Q: What does HISS give for the Au_i defect in monoclinic HfO2 (space group P2_1/c, monoclinic) (total spin moment of 0 μB in the +1 charge state and 1 μB in the 0 charge state) (remark: one charge is never the lowest (negative U); such values missed their lab check)?
A: The vertical emission energy if radiative (electron capture at charge +1) is 0.45 eV and the vertical photoionization energy (electron release from charge 0) is 3.01 eV.